C8H8FNO2 in P21/c
functional: r²SCAN+rVV10
calculated VBM–CBM gap: 4.1 eV

LaMgNi in P-62m
functional: r2SCAN
calculated VBM–CBM gap: 0.0 eV

barium manganese fluoride BaMnF5 in P212121
functional: HSE06
calculated VBM–CBM gap: 3.7 eV

neodymium dysprosium indium selenide NdDy2In3Se6 in C2/m
functional: HSE06
remark: 4f levels left out
calculated VBM–CBM gap: 1.1 eV

intermetallic Ta4Nb4Pd in I4/mmm
functional: r2SCAN
calculated VBM–CBM gap: 0.0 eV

C3H8NaO6P in P21/c
functional: HSE06
calculated VBM–CBM gap: 6.0 eV

CsCdHSe2 in Cmme
functional: HSE06
calculated VBM–CBM gap: 3.0 eV

CsGa3I8 in C2/m
functional: r²SCAN+rVV10
calculated VBM–CBM gap: 2.1 eV

chromium protactinium oxide CrPaO4 in Pbcn
functional: HSE06
calculated VBM–CBM gap: 4.2 eV

cesium vanadium molybdenum oxide CsV2MoO8 in P-1
functional: r²SCAN+U
calculated VBM–CBM gap: 1.0 eV

YAuSnSeS2 in Cmcm
functional: r²SCAN+rVV10
calculated VBM–CBM gap: 0.7 eV

copper osmium bromide CuOsBr6 in C2/m
functional: r²SCAN+rVV10
calculated VBM–CBM gap: 0.5 eV